Computed values

DFT (r2SCAN) predicts that HfTaN in P4/nmm has a surface formation energy of the most favourable termination of the easiest face at the N-rich extreme of 1.58 J/m^2 and a work function of the most stable termination of the lowest-energy surface in the N-rich limit of 1.83 eV.

r²SCAN+U gives TmV3O9 in C2/c a G-modulus of 19 GPa and a modulus of elasticity in tension of 47 GPa.